First-principles data

Compound, Symmetry, Method, Mean distance from Au to its 4 nearest neighbours [Å]
Ag3AuHg2O8, "P-1, No. 2", r²SCAN, 1.993